First-principles data

gallium zinc oxide (amorphous, 1 Ga per 1 Zn), O atom (bonded to 2 Ga and 1 Zn; 3.77 Å from the defect) at an O vacancy (charge 0; the missing O was bonded to 1 Ga and 2 Zn; nearest metals Ga at 1.5 Å, Zn at 1.8 Å, Zn at 2.1 Å, Ga at 2.8 Å and Ga at 3.3 Å) by HSE06 on r2SCAN geometries (remark: such values missed their lab check; a learned potential made the glass) => nuclear quadrupole coupling constant C_Q of ¹⁷O 4.75 MHz